r2SCAN+rVV10 run on clean W(110), reaction [C4H9S]* + SiH2I2 → I* + [C4H9S]SiH2I at a full inhibitor layer of butanethiol (bound by BuSH → C4H9S* + ½ H2; 6.1 per nm²), slab cell with a surface area of 1.48 nm² (remark: not checked against measurements) finished: overall reaction energy, separated reactants to separated products = 0.51 eV
HSE06-D3(BJ)//r2SCAN+rVV10 run on amorphous HfO2 with 6.7 OH per nm², reaction O-H* + ZrCp(NMe2)3 → O-Zr(C5H5)(NMe2)2* + HNMe2 (ZrCp(NMe2)3 = (cyclopentadienyl)tris(dimethylamido)zirconium) at a full inhibitor layer of (dimethylamino)trimethylsilane (bound by SiMe3(NMe2) + H* → SiC3H9* + C2H7N; 2.5 per nm²), less one molecule per cell,, 1.19 nm² cell (remark: not checked against measurements; one patch of a glass that a learned potential made) finished: reaction energy from the separated reactants to the adsorbed products = -1.28 eV
optB88-vdW//r2SCAN+rVV10 run on methylated amorphous SiO2 (a model of SiOCH), with 2.8 Si-CH3 and 1.4 OH per nm², carrying the product of Mo(CO)6 → Mo(CO)5* + CO, reaction Mo(CO)5* + H2 → Mo(CO)4(H2)* + CO, slab cell with a surface area of 1.45 nm² (remark: not checked against measurements; one patch of a glass that a learned potential made; the slab may have a lower form) finished: reaction energy from the separated reactants to the adsorbed products = 1.00 eV, overall reaction energy, separated reactants to separated products = 1.25 eV, byproduct desorption energy, E_des = 0.26 eV
optB88-vdW//r2SCAN+rVV10 run on clean TiN (100) facet, reaction C4H7O2* → C4H7O* + O* at a full inhibitor layer of butanoic acid (bound by nPrCOOH → C4H7O2* + ½ H2; 5.6 per nm²), slab cell with a surface area of 1.78 nm² (remark: r2SCAN+rVV10 missed its lab check on layers' densities and losses; the products may lie far above their lowest places) finished: reaction energy to the adsorbed products = 2.06 eV
rev-vdW-DF2//r2SCAN+rVV10 run on amorphous MoO3 with 4.1 OH per nm² (a model of molybdenum's native oxide), carrying the product of O-H* + Ru(EtCp)(dmpd) → O-Ru(EtCp)* + Hdmpd, reaction Ru(EtCp)* + H2 → RuH(EtCp)* + H* (with that H on an atom that held the fragment), slab cell with a surface area of 1.46 nm² (remark: not checked against measurements; one patch of a glass that a learned potential made; the precursor's own reaction is doubtful) finished: reaction energy from the separated reactants to the adsorbed products = -0.23 eV
r2SCAN+rVV10 run on bare Cu(111), reaction RuO4 → RuO3* + O* at a full inhibitor layer of butyltrihydroxysilane (bound by Si(nBu)(OH)3 → SiC4H11O3* + ½ H2; 5.4 per nm²), less one molecule per cell,, 1.48 nm² cell (remark: not checked against measurements; the inhibitors move aside, over an unknown barrier; the reference layer relaxed to a lower form) finished: reaction energy from the separated reactants to the adsorbed products = -2.06 eV
HSE06-D3(BJ)//r2SCAN+rVV10 run on (0001) surface of β-Si3N4 bearing 6.0 Si-H bonds and 6.0 NH groups per square nanometer, reaction Si-H* + MoF6 → Si-F* + MoHF5, slab cell with a surface area of 1.50 nm² (remark: not checked against measurements) finished: reaction energy from the separated reactants to the adsorbed products = -0.97 eV, overall reaction energy, separated reactants to separated products = -0.48 eV, byproduct desorption energy, E_des = 0.49 eV
optB88-vdW//r2SCAN+rVV10 run on amorphous WO3 with 4.1 OH per nm² (a model of tungsten's native oxide), carrying the product of Mo(PhEt)2 → Mo(PhEt)* + PhEt, reaction Mo(PhEt)* + H2 → MoH(PhEt·H)*, slab cell with a surface area of 1.46 nm² (remark: not checked against measurements; one patch of a glass that a learned potential made; the precursor's own reaction is doubtful) finished: reaction energy from the separated reactants to the adsorbed products = 0.03 eV
optB88-vdW//r2SCAN+rVV10 run on SiC (4H polytype, (0001) surface, one OH bound to each top Si), reaction O-H* + Ru(dmbd)(CO)3 → O-Ru(CO)3(dmbd·H)* (Ru(dmbd)(CO)3 = tricarbonyl(2,3-dimethylbutadiene)ruthenium), slab cell with a surface area of 0.98 nm² (remark: not checked against measurements; on the hexagonally stacked one of this polytype's two terraces) finished: reaction energy from the separated reactants to the adsorbed products = 0.56 eV
HSE06-D3(BJ)//r2SCAN+rVV10 run on Cu2O(100) with 5.6 bridging OH per nm² (a model of copper's native oxide), carrying the product of O-H* + CoCp2 → O-Co(C5H5)* + CpH, reaction Co(C5H5)* + H2 → CoH* + CpH, slab cell with a surface area of 1.43 nm² (remark: not checked against measurements; its electronic state is in doubt; the precursor's own reaction is doubtful) finished: overall reaction energy, separated reactants to separated products = 1.87 eV, byproduct desorption energy, E_des = 1.00 eV
r2SCAN+rVV10 run on clean Ru(0001), reaction Ru(tmm)(CO)3 → C7H5O3Ru* + H* (by C-H scission; Ru(tmm)(CO)3 = tricarbonyl(trimethylenemethane)ruthenium) at a full inhibitor layer of imidazole (bound by imidazole → C3H3N2* + ½ H2; 4.4 per nm²), slab cell with a surface area of 1.57 nm² (remark: not checked against measurements; the inhibitors move aside, over an unknown barrier) finished: reaction energy from the separated reactants to the adsorbed products = -0.16 eV
r2SCAN+rVV10 run on clean Rh(111), reaction Ru(EtCp)2 → Ru(EtCp)* + EtCp* (Ru(EtCp)2 = bis(ethylcyclopentadienyl)ruthenium), slab cell with a surface area of 0.99 nm² (remark: not checked against measurements; r2SCAN+rVV10's magnetism here may be an artefact) finished: annealed-surface reaction energy, separated reactants to adsorbed products = -3.45 eV
HSE06-D3(BJ)//r2SCAN+rVV10 run on hydroxylated (0001) face of hexagonal La2O3 at an areal OH density of 10.0 nm⁻², reaction [C4H9S]* + MoCl5 → Cl* + [C4H9S]MoCl4 at a full inhibitor layer of butanethiol (bound by BuSH + OH* → C4H9S* + H2O; 5.8 per nm²), less one molecule per cell,, slab cell with a surface area of 1.20 nm² (remark: not checked against measurements; in the adsorbed product the ligand only bridges to the surface; other bonds change too; the slab has a lower form; the surface has many forms, and lower ones may exist) finished: reaction energy from the separated reactants to the adsorbed products = -1.46 eV
ωB97M-V//r2SCAN+rVV10 run on Si(100)-(2×1), with one H on each dimer atom, reaction Si-H* + Hf(OiPr)4 → Si-Hf(OiPr)3* + iPrOH (Hf(OiPr)4 = tetraisopropoxohafnium), 2.36 nm² cell (remark: not checked against measurements) finished: reaction energy from the separated reactants to the adsorbed products = -0.13 eV, overall reaction energy, separated reactants to separated products = 0.49 eV, byproduct desorption energy, E_des = 0.62 eV
r2SCAN+rVV10 run on model ruthenium native oxide, disordered RuO2 on Ru(0001), OH density 3.8 per nm², reaction O-H* + HfCp(OMe)3 → O-Hf(C5H5)(OMe)2* + MeOH (HfCp(OMe)3 = (cyclopentadienyl)trimethoxohafnium), slab cell with a surface area of 1.57 nm² (remark: not checked against measurements; one patch of a glass that a learned potential made; the path is probably at a poor site) finished: overall reaction energy, separated reactants to separated products = -0.74 eV, energy of the separated products relative to the separated reactants, with surface annealing = -1.23 eV
optB88-vdW//r2SCAN+rVV10 run on uncovered cubic TaN(100) in a distorted form, reaction HfCp(NMe2)3 → C11H22HfN3* + H* (by C-H scission, on the surface's metal atoms; HfCp(NMe2)3 = (cyclopentadienyl)tris(dimethylamido)hafnium), slab cell with a surface area of 1.54 nm² (remark: not checked against measurements; a structure isn't fully relaxed; its electronic state is in doubt; the ideal slab's distortion is peculiar to this cell) finished: reaction energy from the separated reactants to the adsorbed products = -3.78 eV
optB88-vdW//r2SCAN+rVV10 run on Si0.5Ge0.5(100), with OH on each dimer's Si and H on its Ge, on alternate sides of the row, reaction Ge-H* + Ru(tmm)(CO)3 → Ge-Ru(CO)3(tmm·H)* (Ru(tmm)(CO)3 = tricarbonyl(trimethylenemethane)ruthenium), 1.22 nm² cell (remark: not checked against measurements; one random arrangement of the alloy) finished: reaction energy from the separated reactants to the adsorbed products = -1.11 eV
rev-vdW-DF2//r2SCAN+rVV10 run on rutile SnO2(110) bearing 4.7 on-top (terminal) OH and 4.7 bridging OH per square nanometre, reaction O-H* + HfCp(NMe2)3 → O-Hf(NMe2)3* + CpH (with further changes of bonds; HfCp(NMe2)3 = (cyclopentadienyl)tris(dimethylamido)hafnium), slab cell with a surface area of 1.29 nm² (remark: not checked against measurements; sensitive to the slab's thickness; the gaseous product is hardly bound there) finished: reaction energy from the separated reactants to the adsorbed products = 0.21 eV
rev-vdW-DF2//r2SCAN+rVV10 run on clean NiAl (110) facet, reaction Hf(MeCp)2Me(OMe) → Hf(MeCp)2Me* + OMe* (Hf(MeCp)2Me(OMe) = methoxo(methyl)bis(methylcyclopentadienyl)hafnium), slab cell with a surface area of 0.92 nm² (remark: not checked against measurements) finished: annealed-surface reaction energy, separated reactants to adsorbed products = -0.34 eV